Within GGA-PBE, AlN3ScY (Cm) (remark: doubtful: it includes the strain energy of another functional's geometry) is found to have a heat of formation of -1.46 eV/atom.

C2Ge2Si3Sn (Pm) (+1.6% isotropic strain within the (010) plane) was studied in GGA-PBE, where its DOS within ~0.2 eV of E_F equals 0.063 states/eV per atom.